Calculated properties

crystal  symmetry  method  smallest principal value of the conduction-band effective mass tensor [m_0]  maximum directional electron effective mass [m_0]  interband spacing to the next-higher band at the electron band edge [eV]  minimum energy separation to the next conduction band for states near the CBM [eV]  energy of the lowest opposite-spin conduction state above the conduction band minimum [eV]  minimum eigenvalue of the hole effective-mass tensor [m_0]
IrSb2  P21/c  r2SCAN  0.40  1.47  0.98  0.00  0.00  0.18